Cu2Si2S5 (#36) by r²SCAN+rVV10 => calculated E_g 1.81 eV